{"formula": "SrGe3S4", "sg": "Pm", "xc": "r²SCAN", "remark": "signs depend on the cell's orientation", "NLO coefficient d33 [pm/V]": -23.6, "NLO coefficient d12 [pm/V]": -11.0, "NLO coefficient d32 [pm/V]": -8.56, "NLO coefficient d31 [pm/V]": 4.51, "NLO coefficient d13 [pm/V]": 3.29, "NLO coefficient d11 [pm/V]": -1.12}
{"formula": "ZnTe", "sg": "F-43m", "xc": "r²SCAN", "remark": "signs depend on the cell's orientation", "NLO coefficient d14 [pm/V]": 53.3}